Computed values

Calculations on oxygen vacancy (V_O) close to the interface between amorphous Y2O3 and amorphous SiO2 (distance to interface 1 = 2.7 Å, in a-Y2O3, Y coordination number 4) with HISS (remark: one site in one model; the defect moves or rebonds away from this site; a lower structure may be missing; the same calculation in HSE06 missed its lab check) yield a transition level above valence band of amorphous Y2O3 (+2/0) of 4.53 eV.